Calculated properties

With HSEsol, we obtain for YPtBi in F-43m (+2% uniaxial strain along [111], other dimensions held) a theoretical E_gap of 0.00 eV.
With HSEsol, we obtain for Ge2SiC in P-6m2 (at 0.5 GPa) a theoretical E_gap of 0.00 eV.
Calculations on Ni1 O3 Zn2 in No. 164 (same cell size and shape as Mn2NiO3) with HSEsol yield a theoretical E_gap of 2.52 eV.
Calculations on a freestanding sheet of Bi1 S3 Sb1 (uniaxial strain of -1.5% in the sheet plane, transverse to the shortest primitive vector) with DFT (PBEsol) yield a theoretical E_gap of 0.79 eV.
Calculations on Ti2GeO6 in C222 with LAK yield a theoretical E_gap of 4.42 eV.
Calculations on Ga3Al5As8 in P3m1 (+2.4% biaxial strain in the (11-20) plane, other dimensions held) with DFT (PBE) yield a theoretical E_gap of 0.42 eV.
Calculations on Hg6Sn2Se7Te in Pm with HSE06 hybrid DFT yield a theoretical E_gap of 0.00 eV.
With DFT (PBE), we obtain for Fe2Co4ZnSi in R-3m a theoretical E_gap of 0.00 eV.